Calculated properties

crystal & symmetry & system & method & result \\
\hline
TaWS2Se2 & P-6m2 & -1.5% biaxial strain in the (0001) plane & r2SCAN+D3(BJ) & D(E) averaged from about 0.2 eV below to about 0.2 eV above E$_F$ 0.412 states/eV per atom; strain energy E$_s$ 7.180 meV per atom; mean in-plane stress (negative in compression) -3.963 GPa \\
In$_3$Au$_2$Sb & No. 160 & - & PBE+D3(BJ) & D(E) averaged from about 0.2 eV below to about 0.2 eV above E$_F$ 0.373 states/eV per atom \\
MoWN$_2$ & No. 164 & - & revPBE & D(E) averaged from about 0.2 eV below to about 0.2 eV above E$_F$ 0.432 states/eV per atom; mean Fermi velocity ⟨v$_F$⟩ 7.428 10⁵ m/s \\
TiSi2-type titanium digermanide & - & biaxially strained by -1.5% in the (001) plane & r2SCAN & D(E) averaged from about 0.2 eV below to about 0.2 eV above E$_F$ 0.343 states/eV per atom; strain energy E$_s$ 5.668 meV per atom; mean in-plane stress (negative in compression) -3.662 GPa \\
BiSnCuAg & No. 156 & - & LAK & D(E) averaged from about 0.2 eV below to about 0.2 eV above E$_F$ 0.342 states/eV per atom; mean Fermi velocity ⟨v$_F$⟩ 9.141 10⁵ m/s \\
PIrO$_3$ & No. 99 & at 5 gigapascals & RPBE & D(E) averaged from about 0.2 eV below to about 0.2 eV above E$_F$ 0.506 states/eV per atom \\
Nb3Co3SnGeSi2 & Pm & -1% uniaxial strain along [100] & rev-vdW-DF2 & D(E) averaged from about 0.2 eV below to about 0.2 eV above E$_F$ 0.816 states/eV per atom \\
Ti4ZnSiC2 & P-6m2 & - & LDA & D(E) averaged from about 0.2 eV below to about 0.2 eV above E$_F$ 0.512 states/eV per atom \\
delta′-NbN & P63/mmc & +1% biaxial strain in the (0001) plane & PBE & D(E) averaged from about 0.2 eV below to about 0.2 eV above E$_F$ 0.218 states/eV per atom; mean Fermi velocity ⟨v$_F$⟩ 4.521 10⁵ m/s; strain energy E$_s$ 4.681 meV per atom; mean in-plane stress (negative in compression) 6.710 GPa \\
NiCoFeMn & No. 47 & - & PBEsol & D(E) averaged from about 0.2 eV below to about 0.2 eV above E$_F$ 0.891 states/eV per atom; spin polarisation of the electronic states near the Fermi level -61.35 %; highest spin magnetic moment among all atomic sites 3.168 μ_B \\
SiSn & No. 164 & - & MS2 & D(E) averaged from about 0.2 eV below to about 0.2 eV above E$_F$ 0.242 states/eV per atom \\
NbTaSi$_2$ & No. 166 & at 8 gigapascals & rSCAN & D(E) averaged from about 0.2 eV below to about 0.2 eV above E$_F$ 0.563 states/eV per atom; mean Fermi velocity ⟨v$_F$⟩ 5.391 10⁵ m/s \\